Calculated properties

- reaction Ir(EtCp)(chd)* → Ir(cyclo[C(CHCH3)CHCHCHCH])(chd)* + H* on Ir(211) precovered with 7.7 O per nm², 1.82 nm² cell, chd: 1,3-cyclohexadiene: harmonic transition-state theory on r2SCAN+rVV10//rev-vdW-DF2 (remark: the same calculation in rev-vdW-DF2 missed its lab check on clean surfaces' barriers; an adsorbate's ring lies on the surface, and has nearly left its metal; DFT didn't follow the whole path; may be too fast, as any rise to the separated fragments isn't counted) base-10 logarithm of the forward reaction rate constant in s⁻¹ at 200 °C 2.1, base-10 logarithm of the forward reaction rate constant in s⁻¹ at 300 °C 3.9, base-10 logarithm of the forward reaction rate constant in s⁻¹ at 400 °C 5.3